| Crystal | Symmetry | System | Method | Remark | Result |
|---|---|---|---|---|---|
| amorphous indium gallium zinc oxide with an atomic ratio of In:Ga:Zn = 2:1:3 | - | O atom (neighbours Zn at 2.04 Å (which has 4 O), In at 2.19 Å (5 O), In at 2.22 Å (5 O), Zn at 2.27 Å (4 O); 3.88 Å from the defect) at interstitial H (charge -1; as H on metal; nearest metals In at 1.9 Å, In at 2.0 Å, In at 3.0 Å, Zn at 3.5 Å and Zn at 3.6 Å) | HSE06 ΔSCF on r2SCAN geometries | not checked against measurements; a learned potential made the glass; usually not the lowest form at this charge; includes a lasting rearrangement of the glass; without the cell's charged background, about 0.2 eV higher per unit of positive charge | O 1s chemical shift in binding energy, referenced to the average of all O sites in the defect-free film 0.19 eV |
| amorphous In-Ga oxide (In:Ga = 1:5) | - | O atom (of a hydroxyl; neighbours Ga at 1.95 Å (which has 5 O), Ga at 2.18 Å (5 O); H at 0.965 Å; 0.97 Å from the defect) at interstitial H (charge -1; as a hydroxyl; nearest metals Ga at 2.6 Å, Ga at 2.7 Å, Ga at 2.8 Å, Ga at 2.9 Å and Ga at 3.0 Å) | HSE06 ΔSCF on r2SCAN geometries | a learned potential made the glass; metals trap two of the electrons, and in HSE06 such forms are almost never as stable as charge +1; includes a lasting rearrangement of the glass; without the cell's charged background, about 0.2 eV higher per unit of positive charge | O 1s chemical shift in binding energy, referenced to the average of all O sites in the defect-free film 0.31 eV |
| monoclinic HfO2(010) between Mo(110) electrodes with 5.6 more O per nm² | - | O atom (bonded to 3 Hf at 2.09 to 2.16 Å and 1 Ti at 2.32 Å; bonded to the added Ti; 4.3 Å into the monoclinic HfO2(010) from the electrode's outer plane) at Ti on Hf's site (3.2 Å into the monoclinic HfO2(010) from the electrode's outer plane) in a stack | r2SCAN ΔSCF | atoms' shifts narrowly missed their lab check; one small model of the interface; the shift's zero is unsure by a few tenths of an eV | O 1s core-level shift relative to the mean binding energy 3 to 5.5 Å from the metal in defect-free monoclinic HfO2(010) -0.21 eV |
| gallium zinc oxide (amorphous, 1 Ga per 2 Zn) | - | O atom (neighbours Ga at 1.86 Å (which has 4 O), Zn at 1.93 Å (4 O), Zn at 1.95 Å (4 O)), quenched structure 4, no defects | LAK ΔSCF on r2SCAN geometries | not checked against measurements; a learned potential made the glass | O 1s chemical shift in binding energy, referenced to the average of all O sites in the defect-free film -0.13 eV |
| gaseous propionic acid (EtCOOH) | - | O atom (bonded to C), in the isolated-molecule limit | CCSD(T) with a fixed core hole on r2SCAN+rVV10 geometries | - | O 1s core-level shift with respect to O bound to 2 H atoms in gaseous H2O -1.65 eV |
| amorphous In-Ga oxide (In:Ga = 1:1) | - | O atom (of a hydroxyl; neighbours Ga at 1.94 Å (which has 6 O), In at 2.09 Å (4 O); H at 1.002 Å; 1.0 Å from the defect) at interstitial H (charge -1; as a hydroxyl; nearest metals Ga at 2.3 Å, In at 2.6 Å, In at 2.7 Å, Ga at 2.7 Å and Ga at 2.7 Å) | LAK ΔSCF on r2SCAN geometries | a learned potential made the glass; metals trap two of the electrons, and in HSE06 such forms are almost never as stable as charge +1; includes a lasting rearrangement of the glass; without the cell's charged background, about 0.2 eV higher per unit of positive charge | O 1s chemical shift in binding energy, referenced to the average of all O sites in the defect-free film 0.43 eV |
| amorphous indium gallium zinc oxide with an atomic ratio of In:Ga:Zn = 1:3:6 | - | O atom (of a hydroxyl; neighbours Zn at 1.97 Å (which has 4 O), Zn at 2.10 Å (3 O), Zn at 2.12 Å (4 O); H at 0.973 Å; 0.97 Å from the defect) at interstitial H (charge -1; as a hydroxyl; nearest metals Zn at 2.6 Å, Zn at 2.7 Å, Zn at 2.9 Å, Ga at 3.0 Å and In at 3.2 Å) | LAK ΔSCF on r2SCAN geometries | a learned potential made the glass; it may ionize in a larger cell; metals trap two of the electrons, and in HSE06 such forms are almost never as stable as charge +1; without the cell's charged background, about 0.2 eV higher per unit of positive charge | O 1s chemical shift in binding energy, referenced to the average of all O sites in the defect-free film 0.72 eV |
| amorphous In-Ga-Zn oxide (In:Ga:Zn = 4:1:1) | - | O atom (neighbours Ga at 1.86 Å (which has 4 O), Zn at 2.02 Å (4 O), In at 2.24 Å (5 O), In at 2.43 Å (6 O); 2.14 Å from the defect) at an O vacancy (charge +2; the missing O was bonded to 2 In and 1 Ga; nearest metals In at 2.0 Å, Ga at 2.1 Å, In at 2.7 Å, Zn at 3.1 Å and Ga at 3.1 Å) | LAK ΔSCF on r2SCAN geometries | not checked against measurements; a learned potential made the glass; without the cell's charged background, about 0.2 eV higher per unit of positive charge | O 1s chemical shift in binding energy, referenced to the average of all O sites in the defect-free film 0.69 eV |
| hafnon (hafnium silicate) | - | copper replacing hafnium, charge -3, atom: O with 1 Si at 1.60 Å, 1 Hf at 2.11 Å and 1 Cu at 2.18 Å, 2.2 Å from the defect | r2SCAN ΔSCF | such values missed their lab check | O 1s binding energy shift with respect to the pristine bulk -1.80 eV; O 1s BE shift due to initial-state effects, relative to the perfect lattice -1.72 eV; final-state term of the O 1s CLS (referenced to the defect-free bulk) -0.08 eV |
| indium zinc oxide (amorphous, 1 In per 5 Zn) | - | O atom (neighbours Zn at 1.89 Å (which has 3 O), Zn at 1.89 Å (4 O), Zn at 1.90 Å (4 O); 3.46 Å from the defect) at an O vacancy with one H 2.2 Å away (charge -1; as H on metal; the missing O was bonded to 4 Zn; the metals nearest to the vacant site are Zn at 1.6 Å, Zn at 1.6 Å, Zn at 1.9 Å, Zn at 2.3 Å and Zn at 3.4 Å) | LAK ΔSCF on r2SCAN geometries | not checked against measurements; a learned potential made the glass; it may ionize in a larger cell; metals trap two of the electrons, and in HSE06 such forms are almost never as stable as charge +1; without the cell's charged background, about 0.2 eV higher per unit of positive charge | O 1s chemical shift in binding energy, referenced to the average of all O sites in the defect-free film -0.68 eV |
| indium gallium oxide (amorphous, 1 In per 2 Ga) | - | O atom (neighbours Ga at 1.86 Å (which has 4 O), Ga at 1.88 Å (4 O), Ga at 1.96 Å (5 O); 2.95 Å from the defect) at an O vacancy holding one H (charge -1; as H on metal; the missing O was bonded to 3 Ga; nearest metals Ga at 1.9 Å, Ga at 2.1 Å, Ga at 2.4 Å, Ga at 2.7 Å and Ga at 3.4 Å) | LAK ΔSCF on r2SCAN geometries | not checked against measurements; a learned potential made the glass; it may ionize in a larger cell; metals trap two of the electrons, and in HSE06 such forms are almost never as stable as charge +1; without the cell's charged background, about 0.2 eV higher per unit of positive charge | O 1s chemical shift in binding energy, referenced to the average of all O sites in the defect-free film 0.67 eV |
| a-HfO2-coated a-In2O3 | - | O atom (bonded to 3 In at 2.06 to 2.28 Å; 3.4 Å from the defect's centre; 5.4 Å into the amorphous In2O3 from the interface) at Al on In's site with added H (charge +1; 3.5 Å into the amorphous In2O3 from the interface) in a stack | PBEsol ΔSCF on HSE06 geometries | atoms' shifts narrowly missed their lab check; one small model of the interface; includes a wider rearrangement of the stack | O 1s core-level shift (CLS) referenced to the same atom in the defect-free cell 0.32 eV; O 1s chemical shift due to initial-state effects, relative to the same atom in the defect-free system 0.36 eV; final-state contribution to the O 1s core-level shift relative to the same atom without the defect -0.04 eV |
| amorphous In-Zn oxide (In:Zn = 1:2) | - | O atom (neighbours Zn at 2.00 Å (which has 4 O), In at 2.12 Å (5 O), In at 2.17 Å (5 O), In at 2.42 Å (6 O); 2.68 Å from the defect) at an O vacancy (charge +2; the missing O was bonded to 2 In and 2 Zn; nearest metals Zn at 2.2 Å, Zn at 2.7 Å, In at 2.8 Å, In at 3.0 Å and Zn at 3.1 Å) | HSE06 ΔSCF on r2SCAN geometries | not checked against measurements; a learned potential made the glass; without the cell's charged background, about 0.2 eV higher per unit of positive charge | O 1s chemical shift in binding energy, referenced to the average of all O sites in the defect-free film -0.03 eV |
| rutile GeO2 | P42/mnm | Cd on Ge's site, charge -2, atom: O with 2 Ge at 1.79 to 1.80 Å and 1 Cd at 2.14 Å, 2.1 Å from the defect | HSE06 ΔSCF on r2SCAN geometries | such values missed their lab check | O 1s binding energy shift with respect to the pristine bulk -1.70 eV |
| bare hexagonal La2O3(0001) | - | surface O atom (bonded to 4 La; 1.0 Å below the adsorbate-free surface's top heavy atom) beside reacted Si2H6 (split into SiH3 (on O) and SiH3 (on La)), coverage 0.83 per nm² | r2SCAN ΔSCF on r2SCAN+rVV10 geometries | its lab check passed, but had no case like this; the substrate's O line converged slowly; other products may be lower; a little less sure, as it converged slowly | O 1s BE shift from the substrate signal -0.21 eV; O 1s core-level shift from the substrate line (final-state part only) 0.04 eV |
| TaN(001)/a-Al2O3/TaN(001) stack with 4.8 extra O atoms per nm² | - | O atom (bonded to 1 Si at 1.69 Å, 1 Al at 1.84 Å and 1 Ta at 2.23 Å; bonded to the added Si; 2.1 Å into the amorphous Al2O3 from the electrode's outer plane) at Si on Al's site (2.9 Å into the amorphous Al2O3 from the electrode's outer plane) in a stack | LAK ΔSCF on r2SCAN geometries | atoms' shifts narrowly missed their lab check; one small model of the interface; the stack has a lower, rebuilt form; the shift's zero is unsure by a few tenths of an eV | shift in the oxygen 1s core-electron binding energy from its mean between 3 and 5.5 Å from the metal in defect-free amorphous Al2O3 0.60 eV |
| amorphous indium gallium zinc oxide with an atomic ratio of In:Ga:Zn = 5:1:3 | - | O atom (neighbours Ga at 1.85 Å (which has 4 O), Zn at 2.04 Å (4 O), In at 2.11 Å (5 O), Zn at 2.26 Å (4 O); 3.52 Å from the defect) at an O vacancy (charge +2; the missing O was bonded to 1 In, 1 Ga and 1 Zn; nearest metals Ga at 1.8 Å, Zn at 2.1 Å, In at 2.4 Å, Zn at 3.3 Å and In at 3.4 Å) | LAK ΔSCF on r2SCAN geometries | not checked against measurements; a learned potential made the glass; without the cell's charged background, about 0.2 eV higher per unit of positive charge | O 1s chemical shift in binding energy, referenced to the average of all O sites in the defect-free film 0.45 eV |
| pristine molybdenum (110) substrate | - | O atom (in Cl3OW; bonded to W, and to Mo of the surface) of reacted WOCl4 (split into Cl3OW (on Mo) and Cl (on Mo)), 0.89 nm⁻² coverage | RPBE ΔSCF on r2SCAN+rVV10 geometries | not checked against measurements; other products may be lower | O 1s binding energy shift relative to O bonded to W in gas-phase WOCl4 (work function of the adsorbate-free surface added) -3.97 eV |
| InGaZnO4 (amorphous, low density, 4.75 g/cm³) | - | O atom (of those within 4 Å) whose 1s level changes most at an O vacancy (charge +2) | r2SCAN ΔSCF | not checked against measurements; a learned potential made the glass; without the cell's charged background, about 0.2 eV higher per unit of positive charge; some sites aren't minima in HSE06; some sites include a lasting rearrangement of the glass | average O 1s BE shift for the 6 sites with 1 In and 2 Ga nearest neighbors (vs. the O mean in the defect-free film) 0.72 eV |
| gallium zinc oxide (amorphous, 2 Ga per 1 Zn) | - | O atom (of a hydroxyl; neighbours Ga at 1.84 Å (which has 4 O), Zn at 2.00 Å (4 O); H at 0.973 Å; 0.97 Å from the defect) at interstitial H (charge +1; as a hydroxyl; nearest metals Ga at 2.5 Å, Zn at 2.6 Å, Ga at 3.2 Å, Zn at 3.3 Å and Ga at 3.3 Å) | LAK ΔSCF on r2SCAN geometries | a learned potential made the glass; includes a lasting rearrangement of the glass; without the cell's charged background, about 0.2 eV higher per unit of positive charge | O 1s chemical shift in binding energy, referenced to the average of all O sites in the defect-free film 1.60 eV |
| 4H-silicon carbide | #186 | complex formed by magnesium replacing silicon and oxygen replacing carbon, 4H polytype, charge 0, on the Si site with 4 C at 1.88 to 1.89 Å and the C site with 4 Si at 1.88 to 1.90 Å, atom: O with 3 Si at 1.91 to 1.92 Å and 1 Mg at 2.12 Å, part of the defect | PBEsol ΔSCF on r2SCAN geometries | such values missed their lab check | O 1s core-level binding energy shift relative to substitutional O on the C site in charge state +2 -0.79 eV |
| rutile TiO2 | P42/mnm | Ga on Ti's site next to Mg on Ti's site, charge -3, atom: O with 1 Ti at 1.79 Å, 1 Ga at 1.93 Å and 1 Mg at 2.02 Å, 1.9 Å from the defect | HSE06 ΔSCF on r2SCAN geometries | such values missed their lab check | O 1s binding energy shift with respect to the pristine bulk -0.31 eV |
| α-cristobalite SiO2(101) slab with single (Q3) silanols at a coverage of 4.9 nm⁻² | - | O atom (bonded to C and In; accepting 2 H bonds from O) of intact adsorbed InMe2(OiPr), 0.61 nm⁻² coverage | PBEsol ΔSCF on r2SCAN+rVV10 geometries | not checked against measurements; at best metastable, as a reacted form is lower | core-level O 1s binding-energy shift (relative to O bonded to C and In in gaseous InMe2(OiPr)) 0.79 eV |
| Si2N2O layer on the (001) surface of silicon | - | O atom (bonded to 2 Si at 1.61 to 1.62 Å with an angle of 130°; 3.0 Å from the defect's centre; 1.8 Å into the amorphous Si2N2O from the interface) at a Si dangling bond (backed by three Si) with added F (charge 0; 0.3 Å into the Si from the interface) in a stack | r2SCAN ΔSCF on HSE06 geometries | atoms' shifts narrowly missed their lab check; one small model of the interface | O 1s binding energy shift relative to the average inside the defect-free amorphous Si2N2O 0.47 eV |